First-principles data

Within r2SCAN meta-GGA, monoclinic Y2LaCs3S6 in No. 8 is found to have a crystallographic density Dx of 4.125 g/cm³, a ⟨dNN⟩ of 2.958 Å, a cell length a of 7.201 Å, a b-axis lattice constant of 12.47 Å, a cell parameter along the c axis of 8.488 Å and a conventional-cell β of 106.4 °.
3R-MoS2 in R3m (+3% uniaxial strain along [11-20], other dimensions held) was studied in r2SCAN+D3(BJ), where its lowest q = 0 optical phonon frequency ν_opt (minus sign if imaginary) equals 281.6 1/cm.
Within DFT (PBEsol), orthorhombic AlSrBaGe in No. 38 (remark: doubtful) is found to have an electron-phonon resistivity at 300 K of 111.2 μΩ-cm.
Within r2SCAN+rVV10, trigonal TiGeS2Se2 in No. 164 is found to have a volume per atom of 21.1 Å^3/atom.
Within M08-SO, tetragonal Al5GaP6 in No. 115 (under 3 GPa) is found to have a calculated minimum direct energy gap of 4.112 eV.
tetragonal PdCu2Ti3 in No. 123 (same cell size and shape as Ti3Ir2Pd) was studied in r2SCAN meta-GGA, where its D(E) averaged from about 0.2 eV below to about 0.2 eV above EF equals 1.418 states/eV per atom, its Drude ħω_p (rms average over x, y and z) equals 4.437 eV, its ωp (basal plane) equals 5.142 eV, its intraband plasma frequency ωp (E ∥ c) equals 2.487 eV, its direction-averaged ρλ equals 7.749 10⁻¹⁶ Ω m² and its (ρλ)_ab equals 5.848 10⁻¹⁶ Ω m².
Within SevenNet-l3i5 (machine-learned potential), tetragonal Al3Cu4W in No. 139 is found to have a C44 of 75.99 GPa, a Hill-averaged Poisson ratio of 0.361, a polycrystalline longitudinal sound velocity of 5.178 km s⁻¹, a transverse sound velocity vt of the polycrystalline aggregate of 2.413 km s⁻¹ and a Debye temperature from elastic wave velocities of 340.9 K.
rhombohedral HgZrS2 in No. 166 was studied in revM06, where its calculated minimum direct energy gap equals 1.966 eV.